DFT results

With DFT-r2SCAN, we obtain for the (111) facet of HfZrIr (space group Fmmm) a r2SCAN E_ads(H2O, molecular) of -1.11 eV.